orthorhombic SnGeO₄ (Cmmm), (001) in-plane biaxial strain of +1% by rigid-ion Morse (force field) -> strain energy per atom 3.064 meV/atom, average in-plane stress (σxx + σyy)/2 (tensile > 0) 4.552 GPa
trigonal Ga₄TeSeS₂ (P3m1), (0001) in-plane biaxial strain of +0.8% by LDA -> strain energy per atom 1.071 meV/atom, average in-plane stress (σxx + σyy)/2 (tensile > 0) 0.888 GPa
MgZn3O4 (I-42m), +0.75% biaxial strain in the (100) plane by PBE -> strain energy per atom 0.383 meV/atom, average in-plane stress (σxx + σyy)/2 (tensile > 0) 0.719 GPa
orthorhombic Ba₂ZrTiO₆ (Pmm2), (010) biaxial strain, ε∥ = +1%, ε⊥ = 0 by rigid-ion Morse (force field) (remark: doubtful) -> strain energy per atom 3.372 meV/atom, average in-plane stress (σxx + σyy)/2 (tensile > 0) 3.785 GPa
rhombohedral In₂NAs (R3m), +2% strain along [0001], no Poisson relaxation by MACE-MPA-0 (machine-learned potential) -> strain energy per atom 3.611 meV/atom, uniaxial stress (tension positive) 2.575 GPa
trigonal Ti₂Si₃C₅ (P3m1), +0.8% strain applied along the [11̄00] axis by MACE-MPA-0 (machine-learned potential) -> strain energy per atom 0.623 meV/atom, uniaxial stress (tension positive) 2.164 GPa
SiGe (P63mc), -1.5% biaxial strain in the (0001) plane by GFN1-xTB (tight binding) -> strain energy per atom 5.601 meV/atom, average in-plane stress (σxx + σyy)/2 (tensile > 0) -2.658 GPa
orthorhombic InGaSe₂ (I222), (001) in-plane biaxial strain of +1% by PBE -> strain energy per atom 0.846 meV/atom, average in-plane stress (σxx + σyy)/2 (tensile > 0) 0.554 GPa